Compound	Space group	Method	Bulk modulus B0 [GPa]
BaLaNi₂Sb₂	P3̄m1, No. 164	r²SCAN+rVV10	72
ordered CaPd₂Ga₀.₅Al₁.₅	P4̄m2, No. 115	r2SCAN meta-GGA	94